Calculated properties

- Rb3VO3Se (space group #161): r2SCAN+rVV10 distance to the next valence band 0.00 eV
- KIBr (space group C2/m): r2SCAN+rVV10 distance to the next valence band 0.24 eV
- CuGa2Te3I (space group Cm): r2SCAN+rVV10 distance to the next valence band 0.13 eV
- Zn2PdO4 (space group #74): r²SCAN distance to the next valence band 0.26 eV
- PbSbO2At (space group Cmcm): r²SCAN distance to the next valence band 0.00 eV
- Ag3VSe3S (space group #160): r2SCAN+rVV10 distance to the next valence band 0.06 eV
- AgAlMo2O8 (space group C2/c): r²SCAN distance to the next valence band 0.00 eV
- Cs2PtH6 (space group #225): r²SCAN distance to the next valence band 0.00 eV
- Na2ZrGeSe4 (space group #10): r²SCAN distance to the next valence band 0.95 eV
- K2GaF5 (space group #12): r²SCAN distance to the next valence band 0.00 eV
- Na3Li(NO3)4 (space group #155): r²SCAN distance to the next valence band 0.00 eV
- KNb5O13 (space group #57): r²SCAN distance to the next valence band 0.00 eV
- Rb2Sc2ZrTe6 (space group #12): r2SCAN+rVV10 distance to the next valence band 0.00 eV
- La(SO4)Br (space group C2/m): r²SCAN distance to the next valence band 0.67 eV
- RbSr(CO3)F (space group #187): r²SCAN distance to the next valence band 1.17 eV
- MgTeO4 (space group #65): r²SCAN distance to the next valence band 0.69 eV
- CaZn2Ti8O19 (space group #1): r²SCAN distance to the next valence band 0.04 eV
- K2Sc2HfS6 (space group #12): r²SCAN distance to the next valence band 0.00 eV
- K2RaSnPo4 (space group I-42m): r2SCAN+rVV10 distance to the next valence band 0.21 eV
- MgZnPtO4 (space group #74): r²SCAN distance to the next valence band 0.37 eV
- C4H6F4O2 (space group #14): r2SCAN+rVV10 distance to the next valence band 0.00 eV
- Y3AlTe6 (space group #36): r2SCAN+rVV10 distance to the next valence band 0.11 eV
- RbLuZnS3 (space group #63): r2SCAN+rVV10 distance to the next valence band 0.06 eV
- C18H8N4O2 (space group #12): r2SCAN+rVV10 distance to the next valence band 0.40 eV